Simulation summary

At the hybrid DFT (HSE06) level, AuRbBr3 (space group #12) shows a calculated minimum direct energy gap of 0.89 eV.

At the HSE06+D3 level, Nb2MnS4 (space group #7) shows a calculated minimum direct energy gap of 1.33 eV and a calculated density of 5.18 g/cm^3. As measured, Mn0.5NbS2 (alloy, hexagonal) has a density of 4.71 g/cm³.

At the hybrid DFT (HSE06) level, ReAlGe (space group I4mm) shows a calculated minimum direct energy gap of 1.12 eV.

According to hybrid DFT (HSE06), tetragonal BiOCl (space group P4/nmm) has a calculated minimum direct energy gap of 4.10 eV and a calculated band gap in the presence of spin-orbit coupling of 3.21 eV. Experimentally, it has a smallest direct gap of 3.5 eV (298 K, optical absorption) and a band gap of 3.22 eV.

At the hybrid DFT (HSE06) level, ordered Cd0.5Zn0.5I2 (space group #6) shows a calculated minimum direct energy gap of 1.67 eV.

At the DFT (r2SCAN) level, TcBi2O5 (space group #12) shows a calculated minimum direct energy gap of 1.55 eV.

At the hybrid DFT (HSE06) level, BiCs3F6 (space group #14) shows a calculated minimum direct energy gap of 6.37 eV.

At the hybrid DFT (HSE06) level, boron trioxide (space group #9) shows a calculated minimum direct energy gap of 8.36 eV.

At the hybrid DFT (HSE06) level, CuGeI3 (space group #156) shows a calculated minimum direct energy gap of 1.46 eV.

At the r2SCANh level, CuBTe2 (space group I-42d) shows a calculated minimum direct energy gap of 1.90 eV, a calculated density of 6.35 g/cm^3 and an energy relative to competing phases of 113 meV atom⁻¹.

At the DFT (PBE) level, antimony phosphate (space group #11) shows a calculated minimum direct energy gap of 4.34 eV.

At the r2SCAN+U+rVV10 level, In3MnNi2Cl9 (space group #65) shows a calculated minimum direct energy gap of 1.89 eV.

At the hybrid DFT (HSE06) level, LuThTaO6 (space group P-6) shows a calculated minimum direct energy gap of 3.50 eV.

At the hybrid DFT (HSE06) level, molybdenum disulphide (space group #166) shows a calculated minimum direct energy gap of 2.14 eV.

At the hybrid DFT (HSE06) level, Cs2InNbSe4 (space group I-42m) shows a calculated minimum direct energy gap of 2.07 eV.

According to PBE0, HfSiO4 (space group I41/amd) has a calculated minimum direct energy gap of 8.39 eV, a calculated density of 6.94 g/cm^3 and an energy relative to competing phases of -24 meV atom⁻¹. Measurements on it find a density of 7 g/cm³ (tetragonal, 298 K).

At the r2SCAN+rVV10 level, PdKRbSb2 (space group #63) shows a calculated minimum direct energy gap of 1.04 eV.

According to r2SCANh, Mg2SrN2 (space group #164) has a calculated minimum direct energy gap of 3.06 eV, a calculated density of 3.83 g/cm^3 and an energy relative to competing phases of -32 meV atom⁻¹.

According to DFT (r2SCAN), CsPbO4C (space group #1) has a calculated minimum direct energy gap of 0.78 eV.

According to hybrid DFT (HSE06), TbNaO2 (space group #5) (remark: 4f levels left out) has a calculated minimum direct energy gap of 5.64 eV.

At the DFT (r2SCAN) level, Pb3Na6P4S16 (space group #160) shows a calculated minimum direct energy gap of 2.69 eV.

At the hybrid DFT (HSE06) level, MgPbP2S6 (space group #146) shows a calculated minimum direct energy gap of 3.60 eV.

At the hybrid DFT (HSE06) level, CuLuSrS3 (space group #63) shows a calculated minimum direct energy gap of 2.49 eV.

According to r2SCAN+U, Li2BeCo2F8 (space group I212121) has a calculated minimum direct energy gap of 3.52 eV.